First-principles data

Calculations on Ga$_3$NP$_2$ (Imm2, #44) (-0.8% biaxial strain in the (001) plane) with PBEsol yield a calculated smallest direct gap of 0.289 eV. Calculations on Ba$_3$La$_4$S$_9$ (R3, #146) with SevenNet-l3i5 (machine-learned potential) yield a bulk modulus of 46 GPa. With SOGGA11, we obtain for B20 ruthenium monosilicide (+1% uniaxial strain along [110], other dimensions held) a lowest optical phonon at the zone centre (negative if imaginary) of 166.6 cm⁻¹. Calculations on RbNaLi2Se2 (P4mm) with PBEsol yield an elastic constant C13 of 15.77 GPa, an elastic constant C33 of 27.48 GPa, an elastic constant C44 of 8.77 GPa, a Poisson's ratio (Hill average) of 0.268, a longitudinal speed of sound in a polycrystal of 3.487 km/s and a transverse speed of sound in a polycrystal of 1.962 km/s.